C15 MgZn2, neutral vacant magnesium site (Va_Mg), supercell size: 24 atoms by DFT-LDA (remark: doubtful) → density of states N(E) averaged over approximately E_F ± 0.4 eV 0.247 states/eV per atom